Calculated properties

Q: What does r2SCAN+U give for Al2Ni2O5 (space group Pmma)?
A: The E_f is -2.41 eV atom⁻¹.

Task: estimate the r2SCAN result for IrUSi (space group Pnma).
Answer: E_f -0.85 eV atom⁻¹

Q: What does r2SCAN+U give for PdMn2CaO6 (space group Cmmm)?
A: The E_f is -1.96 eV atom⁻¹.

In the lab, MgCl2 (R-3m) shows a formation enthalpy of -641.3 kJ/mol (chlormagnesite, 298.15 K).
Task: estimate the r2SCAN+rVV10 result for chloromagnesite (MgCl2).
Answer: E_f -2.23 eV atom⁻¹

Task: estimate the r2SCAN+rVV10 result for Bi2Yb2Ba2O (space group I4/mmm).
Answer: E_f -1.79 eV atom⁻¹

Q: What does r2SCAN give for La3ScSb2As3 (space group P63/mcm)?
A: The E_f is -1.43 eV atom⁻¹.

Task: estimate the PBE result for Ga2Tl7Cl11 (space group P1).
Answer: E_f -1.07 eV atom⁻¹

Q: What does r2SCAN give for Cu2GeO4 (space group C2/m)?
A: The E_f is -1.10 eV atom⁻¹.